Calculated properties

r2SCAN+rVV10 gives MgPd2Pt5 (I4/mmm, No. 139) a B0 of 228 GPa.
r2SCAN meta-GGA predicts that Zr2TcIn (P4/mmm, No. 123) has a B0 of 131 GPa.
DFT (PBEsol) predicts that SrNiIn4 (Cmcm, No. 63) has a B0 of 58 GPa.
r2SCAN meta-GGA predicts that Cu2GeSe2S (Imm2, No. 44) has a B0 of 71 GPa.
r2SCAN meta-GGA gives Ca3Ni4As4 (Immm, No. 71) a B0 of 101 GPa.
r2SCAN meta-GGA gives Y4Ir7Ge6 (Im-3m, No. 229) a B0 of 171 GPa.
r2SCAN meta-GGA predicts that HoPtGe (Pnma) has a B0 of 136 GPa.
r2SCAN meta-GGA predicts that rock salt calcium telluride (Fm-3m, No. 225) has a B0 of 40 GPa. Measurements on CaTe (Fm-3m) find a bulk modulus of 42 GPa (rock-salt).
r2SCAN+rVV10 predicts that InSb2Se4 (R-3m, No. 166) has a B0 of 37 GPa.
DFT (PBEsol) gives Sc6GeSe5 (C2/m, No. 12) a B0 of 87 GPa.
r2SCAN meta-GGA predicts that NaNbO2 (P63/mmc, No. 194) has a B0 of 163 GPa.
r2SCAN meta-GGA predicts that Heusler Co2TiGa has a B0 of 176 GPa.
r2SCAN meta-GGA gives Y2Pt3Ge5 (Cmc21, No. 36) a B0 of 123 GPa.
r2SCAN+D4 predicts that AgPS (Pnma) has a B0 of 64 GPa.
r2SCAN meta-GGA gives langasite-type La3Ga5ZrO14 a B0 of 134 GPa.
r2SCAN+rVV10 predicts that Bi2Ge3S6 (R3m) has a B0 of 31 GPa.
r2SCAN+rVV10 gives La3O3Se (R-3, No. 148) a B0 of 87 GPa.
r2SCAN+rVV10 predicts that Nd4AsTe3 (C2/m, No. 12) has a B0 of 65 GPa.
r2SCAN meta-GGA predicts that Mg3IrO6 (R-3) has a B0 of 144 GPa.
r2SCAN+rVV10 gives monoclinic silicon pyrophosphate (P21/c, No. 14) a B0 of 70 GPa.
r2SCAN meta-GGA gives La3InTe6 (Pnnm, No. 58) a B0 of 48 GPa.
r2SCAN+U predicts that SrCu(PO4)F (P212121, No. 19) has a B0 of 89 GPa.
r2SCAN+rVV10 predicts that K3BaNb4O12 (Im-3m, No. 229) has a B0 of 198 GPa.
r2SCAN meta-GGA predicts that titanium monophosphide (TiP) (Fm-3m, No. 225) has a B0 of 143 GPa.
r2SCAN meta-GGA predicts that BaP3 (C2/m) has a B0 of 46 GPa.
r2SCAN meta-GGA gives Nb2InC MAX phase (P63/mmc) a B0 of 169 GPa.
r2SCAN meta-GGA gives Ag4Ga (I4/m, No. 87) a B0 of 98 GPa.
r2SCAN meta-GGA predicts that CeNi4Zn8 (I4/mmm) has a B0 of 119 GPa.
r2SCAN+rVV10 gives BeCdGe2P4 (I-4, No. 82) a B0 of 84 GPa.
r2SCAN meta-GGA predicts that SrMn2As2 (I4/mmm, No. 139) has a B0 of 51 GPa.
r2SCAN+rVV10 gives Na2Bi4O7 (C2/c, No. 15) a B0 of 23 GPa.
r2SCAN meta-GGA gives La3Bi2Te (Immm, No. 71) a B0 of 53 GPa.